## zinc blende silicon carbide, point defect Sr_Si, charge +2, 2 unpaired electrons
HSE06 hybrid DFT results
remark: its small supercell probably lowers the symmetry; from a small supercell, whose images affect the defect strongly
Sr–C distance to the 4 nearest C neighbors: 2.32 angstrom
Sr–C bond-stretching stiffness for each of the 4 C atoms closest to Sr: 7.6 eV/Å²